crystal & space group & theory & remark & formation energy [eV/atom] \\
\hline
Fr4CdP2 & R-3m & r2SCAN+SOC & - & -0.4 \\
Zr8Co3Cu & C222 & r2SCAN meta-GGA & - & -0.2 \\
Ca4Zr3O10 & I4/mmm & HSE06 hybrid DFT & - & -3.3 \\
Co1 Pt1 Y2 & P4/mmm & rSCAN & doubtful: it includes the strain energy of another functional's geometry & -0.7 \\
Ca2 Co1 O3 & Immm & GGA-PBEsol & - & -2.4 \\
In1 Sr1 & Pm-3m & MS1 & - & -0.5 \\
Ge1 Ni9 Sb2 & P4/mmm & HSE06 hybrid DFT & - & -0.2 \\
C3 Hf4 In1 & P6$_{3}$/mmc & GGA-PBEsol & - & -0.9 \\
La1 Sb6 Y5 & C2/m & r2SCAN meta-GGA & - & -1.4 \\
FeIr2Al4 & P42/mmc & BLYP & doubtful: it includes the strain energy of another functional's geometry & -0.7 \\
Ba2 Cu3 Ga4 Pd1 & P-4m2 & PET-OMat-S (machine-learned potential) & doubtful: it relaxed to a cell whose proportions differ from the given one's by over 8% & -0.3 \\
Sc3AuO6 & P-1 & MACE-MPA-0 (machine-learned potential) & - & -2.8 \\
HfTiSe4 & C2 & r2SCAN meta-GGA & doubtful: it includes the strain energy of another functional's geometry & -1.4 \\
As2 Ca3 & P6$_{3}$/mmc & r2SCAN meta-GGA & - & -1.3 \\
Pb1 V2 & I4/mmm & r2SCAN meta-GGA & doubtful & 0.2 \\
Ca1 Co2 Si2 & I4/mmm & HSE06 hybrid DFT & - & -0.4 \\
In2 Ir2 Mg1 Ni1 Zr3 & Amm2 & SOGGA & - & -0.6 \\
Re1 S4 W1 & R3m & r2SCAN+D3(BJ) & doubtful: it includes the strain energy of another functional's geometry & -0.7 \\
O3 Ru1 Sr1 & P2$_{1}$/m & HSE06 hybrid DFT & - & -1.7 \\
Pd1 Se3 Sn1 & C2/m & rev-vdW-DF2 & - & -0.3 \\
Se2 Th1 & P4/nmm & PET-OMat-S (machine-learned potential) & - & -1.6 \\
Co8Pt & I4/mmm & TM & doubtful: it includes the strain energy of another functional's geometry & 0.0 \\
MnCoSi & P-62m & WC & doubtful: it includes the strain energy of another functional's geometry & -0.4 \\
Cl4 K2 Rb1 Tl1 & P2/m & GGA-PBEsol & - & -1.7 \\
Hf1 Mo1 S10 Ti3 & P3m1 & r2SCAN+rVV10 & doubtful: it includes the strain energy of another functional's geometry & -1.4 \\
Mn3Ga4 & Immm & r2SCAN meta-GGA & doubtful: it includes the strain energy of another functional's geometry & -0.1 \\
Cu1 In2 Na1 Se2 Te2 & C2 & GGA-PBEsol & - & -0.4 \\
Ag2 Ca1 Ga3 & P6/mmm & DFT-LDA & doubtful: it includes the strain energy of another functional's geometry & -0.3 \\
As1 Cd2 Cu3 O6 & C2/m & DFT-LDA & doubtful: it includes the strain energy of another functional's geometry & -1.1 \\
Au1 Pd3 Sb6 Sn2 & R-3 & MACE-MPA-0 (machine-learned potential) & - & -0.3 \\
NbCo2Si & Fm-3m & GGA-PBEsol & - & -0.4 \\
Hf1 Se6 Ti2 & C2/m & optPBE-vdW & - & -1.2 \\